Q: What does GGA-PBE give for orthorhombic ordered W0.5Mo0.5N (space group Pmm2, no. 25) (uniaxially strained by +1.5% along [100])?
A: The volume is 10.4 Å³ per atom.

Task: estimate the MACE-MPA-0 (machine-learned potential) result for monoclinic Cd3SnSe2Te2 (space group C2/m, no. 12).
Answer: volume 27.3 Å³ per atom

Q: What does AM05 give for orthorhombic GeSi5 (space group Pmma, no. 51) (under 4.5 GPa pressure)?
A: The volume is 19.6 Å³ per atom.

Q: What does MACE-MPA-0 (machine-learned potential) give for rhombohedral V3TiO6 (space group R3, no. 146)?
A: The volume is 10.8 Å³ per atom.